Calculations on monoclinic GaFe2O4 in C2/c, No. 15 with r2SCAN+U yield a volume of 10.6 Å³/atom.